Simulation summary

Calculations on AuTaWTe5 in P63mc with r2SCAN+rVV10 yield a net spin moment of 0.00 μ_B/atom. With r2SCAN meta-GGA, we obtain for hexagonal Zr₅O₃ in P-62m a net spin moment of 0.00 μ_B/atom. Calculations on MgSiO3 in Pmma with r2SCAN meta-GGA yield a net spin moment of 0.00 μ_B/atom. Calculations on orthorhombic Ga₃Ge₂ in P222₁ with r2SCAN meta-GGA yield a net spin moment of 0.00 μ_B/atom. Calculations on monoclinic CuAl₂Sn₂P₅ in C2 with r2SCAN meta-GGA yield a net spin moment of 0.00 μ_B/atom. Calculations on BaSbF5 in Pbcm with r2SCAN+rVV10 yield a net spin moment of 0.00 μ_B/atom. Calculations on tetragonal Sr₂ZnGeS₅ in P4/nmm with r2SCAN meta-GGA yield a net spin moment of 0.00 μ_B/atom. With r2SCAN meta-GGA, we obtain for orthorhombic Sr₂Mg₃O₅ in Pmmn a net spin moment of 0.00 μ_B/atom. With r2SCAN+U, we obtain for monoclinic BiFe₃O₆ in Pc a net spin moment of 0.00 μ_B/atom. With r2SCAN+rVV10, we obtain for monoclinic Sc₃AsSe₆ in Cm a net spin moment of 0.00 μ_B/atom. Calculations on hexagonal HfTi₂ in P6/mmm with r2SCAN meta-GGA yield a net spin moment of 0.00 μ_B/atom. Calculations on orthorhombic SrAgNbO₄ in Imma with r2SCAN meta-GGA yield a net spin moment of 0.00 μ_B/atom. With r2SCAN meta-GGA, we obtain for ScWGe2 in Pnnm a net spin moment of 0.00 μ_B/atom. Calculations on orthorhombic CaZn₃S₄ in Cmc2₁ with r2SCAN meta-GGA yield a net spin moment of 0.00 μ_B/atom. With r2SCAN+rVV10, we obtain for WSb2Se5 in P3 a net spin moment of 0.00 μ_B/atom. With r2SCAN meta-GGA, we obtain for tetragonal GaAl₄N₅ in I-4 a net spin moment of 0.00 μ_B/atom. With r2SCAN meta-GGA, we obtain for tetragonal potassium tetrafluoroargentate(III) in I4/mcm a net spin moment of 0.00 μ_B/atom. With r2SCAN meta-GGA, we obtain for orthorhombic Ta₂MoN in Pmn2₁ a net spin moment of 0.00 μ_B/atom. With r2SCAN meta-GGA, we obtain for trigonal Eu₃Hf₃Sb₄ in P-31m (remark: the magnetic order is undecided) a net spin moment of 2.10 μ_B/atom. With r2SCAN+rVV10, we obtain for triclinic ThTe₂I₂ in P-1 a net spin moment of 0.00 μ_B/atom. With r2SCAN meta-GGA, we obtain for rhombohedral KAl₂Sb₂O₆F in R32 a net spin moment of 0.00 μ_B/atom. With DFT (PBEsol), we obtain for monoclinic MnPtSi₂ in P2₁/m a net spin moment of 0.00 μ_B/atom. With r2SCAN meta-GGA, we obtain for rhombohedral Ti₃VN₄ in R-3m a net spin moment of 0.00 μ_B/atom. Calculations on La2NiO4 in P42/ncm with r2SCAN+U yield a net spin moment of 0.00 μ_B/atom. Calculations on tetragonal Mg₅VO₆ in P4/mmm with r2SCAN+U yield a net spin moment of 0.00 μ_B/atom. Calculations on orthorhombic Mn₂Ga₆P in Cmm2 with r2SCAN meta-GGA (remark: the magnetic order is undecided) yield a net spin moment of 0.00 μ_B/atom. With r2SCAN+U, we obtain for Ni2Al2O5 in Pmma a net spin moment of 0.00 μ_B/atom. With r2SCAN meta-GGA, we obtain for cubic MnBe₄Al in F-43m a net spin moment of 0.00 μ_B/atom. Calculations on cubic ruthenium tetroxide in I-43m with r2SCAN meta-GGA yield a net spin moment of 0.00 μ_B/atom. Calculations on triclinic AgNiFe₉F₃₀ in P-1 with r2SCAN+U yield a net spin moment of 0.07 μ_B/atom. With r2SCAN+rVV10, we obtain for monoclinic InAlNbTe₅ in P2 (remark: the magnetic order is undecided) a net spin moment of 0.12 μ_B/atom. With r2SCAN meta-GGA, we obtain for monoclinic Sc₂Ta₃Ir₅ in P2/m a net spin moment of 0.00 μ_B/atom.